First-principles data

YRu2Si2 (I4/mmm), (100) surface, 4.1 Å film | PET-OMat-S (machine-learned potential) | surface formation energy: 2.13 J m-2
diamond (carbon), (111) slab, H-capped slab of thickness 16.5 Å | GGA-PBE | electron affinity: 0.83 eV
InGaSeTe (R3m, #160), two-dimensional crystal, thickness 1 layer | PBE+D3 | theoretical band gap: 1.71 eV
Pb₄SeTe₃ (P4/mmm, #123), Sb on the Te site (Sb_Te) (site 2 of 2), Sb doping level: 8.33% | r2SCAN0 | theoretical widest gap in the density of states around EF: 0.591 eV | theoretical energy separation between the highest filled and lowest empty states: 0.000 eV
titanium diselenide (TiSe₂), Sb on the Ti site (Sb_Ti) in a sheet, in-plane strain εxx = εyy = +3%, 14.3% Sb | GFN1-xTB (tight binding) | density of states within about 0.4 eV of the Fermi energy: 0.864 states/eV per atom
double perovskite BYNO(110) slab, film 9.0 angstroms in thickness | LAK | VBM depth below vacuum: 5.56 eV
Hf₅Zr(112̄0) slab (P6̄m2, #187), film 9.5 angstroms in thickness | vdW-DF-cx (remark: doubtful: it includes the strain energy of another functional's geometry) | surface formation energy: 2.23 J m-2
Pt₄TeS₃Se₄, two-dimensional crystal | GGA-PBEsol (remark: doubtful) | electron affinity: 4.45 eV
WMoIrCo₄Cu (Pm, #6) | GGA-PBEsol | V/N: 11.9 Å3/atom
YPbPS, (110)-oriented film, ~12 Å thick, indexed on the ordered crystal's axes | GGA-PBE | unit-cell parameter a: 5.806 Å | lattice constant b: 5.835 Å | mean nearest-neighbor separation: 2.817 Å | thickness between the outermost atoms: 8.872 Å
TaNbSeSTe₂ (P3m1, #156), P on the S site (P_S) (next to 3 Nb), 1/6 substitution | rev-vdW-DF2 | density of states within about 0.4 eV of the Fermi energy: 0.741 states/eV per atom
K4AgAuBi2 (C2/m) | GGA-PBE | average distance from Ag to its 2 nearest neighbors: 2.808 Å | average distance from Au to its 2 nearest neighbors: 2.792 Å
Ta₂NbSi₆(001) slab (C222, #21), film 13.2 angstroms in thickness | GGA-PBEsol | density of states within about 0.2 eV of the Fermi energy: 0.674 states/eV per atom
GeBiSbS₄ (R3m, #160), two-dimensional crystal, 2-layer | GGA-PBEsol | theoretical band gap: 0.53 eV
Al₃InGa₂As₆ (P1, #1) | PET-OMat-S (machine-learned potential) | formation energy from the elements: -0.38 eV atom⁻¹
SrPd₂As₂ (I4/mmm, #139) | GGA-PBE | density of states within about 0.2 eV of the Fermi energy: 0.407 states/eV per atom
W₂SSe₂Te (P3m1, #156) | rev-vdW-DF2 | unit-cell parameter a: 3.324 Å | unit-cell edge length c: 26.37 Å
PdCd₃ (Pm3̄m, #221), neutral Cd self-interstitial (Cdᵢ), in the palladium-rich limit, using a cell of 32 atoms | r²SCAN | defect formation energy: 2.83 eV
NaYAgIn (P4mm, #99) | r²SCAN (remark: doubtful) | average Fermi velocity: 4.040 10⁵ m/s
TiSiC₂(112̄0) slab (P6₃mc, #186), film 8.1 angstroms in thickness | HSE | theoretical band gap: 1.40 eV
A15 Ti₃Ir, neutral Ti vacancy (V_Ti), in the titanium-rich limit, using a cell of 32 atoms | PET-MAD-S 1.6 (machine-learned potential) | defect formation energy: 2.43 eV
CuPt-ordered InGaP₂(112̄0) slab (R3m, #160), film 4.0 angstroms in thickness | DFT-LDA | electron affinity: 4.53 eV
CdIn₂, (001)-oriented film, slab thickness ca. 8 Å, Miller indices {111} in the underlying cubic lattice, Sn substitution at the outermost In positions | r²SCAN | vacuum work function: 4.12 eV
epsilon-dititanium nitride(001) slab (P4₂/mnm, #136), film 4.5 angstroms in thickness | r²SCAN (remark: doubtful: it includes the strain energy of another functional's geometry) | surface formation energy: 2.86 J m-2
anatase hafnia(001) slab (I4₁/amd, #141), film 13.2 angstroms in thickness | PW91 | electron affinity: 2.48 eV [experiment: HfO2 (phase not stated): electron affinity 2.7 eV]
MgH₂MoO₅ (P1̄, #2) | HSE06@PBE | theoretical widest gap in the density of states around EF: 5.856 eV | theoretical energy separation between the highest filled and lowest empty states: 5.856 eV
Cd₆Se₃Te₂S (Cm, #8) | GGA-PBEsol | harmonic average of the effective mass of holes over crystal directions: 0.165 mₑ | mixing enthalpy with respect to R3m Cd₂SeTe and R3m Cd₂SeS: -1.159 meV per atom
SnSi₃ (C2, #5), neutral Sn vacancy (V_Sn), in the silicon-rich limit, using a cell of 32 atoms | vdW-DF-C09 (remark: doubtful: it includes the strain energy of another functional's geometry) | defect formation energy: 2.44 eV
YInAl₁₀N₁₂ (P1̄, #2) | GGA-PBEsol | theoretical band gap: 3.42 eV
AlIn2P2As (Cm) | GGA-PBEsol | average distance from In to its 4 nearest neighbors: 2.557 Å | average distance from Al to its 4 nearest neighbors: 2.429 Å
zinc blende indium antimonide(110) slab, film 11.5 angstroms in thickness | DFT-LDA | theoretical band gap: 0.60 eV [experiment: bulk InSb (sphalerite, F-43m): band gap 0.17 eV (300 K, direct)]
Cd₅SSe₂Te₂ (Cm, #8) | GGA-PBE | V/N: 31.4 Å3/atom